Computed values

1. ferroelectric orthorhombic HfO2, N–Si defect pair (N_O–Si_Hf): PBE0 (remark: some electrons of N_O–Si_Hf(-2) may be the host's own) binding energy of the complex (positive if bound) for N_O′ + Si_Hf′ → (N_O-Si_Hf)′′ 0.01 eV